Compound, Case, Theory, Remark, Quadrupole coupling C_Q of ¹⁷O [MHz]
low-density amorphous InGaZnO4 (4.75 g/cm³), "O atom (bonded to 1 In and 2 Ga; to 1 In, 1 Ga and 1 Zn without the defect; 1.76 Å from the defect) at an O vacancy (charge 0; the missing O was bonded to 2 In, 1 Ga and 1 Zn; nearest metals Ga at 2.0 Å, Zn at 2.5 Å, In at 2.6 Å, In at 2.9 Å and Zn at 3.3 Å)", HSE06 on r2SCAN geometries, "such values missed their lab check; a learned potential made the glass; the sign means little, as η is near 1", 5.67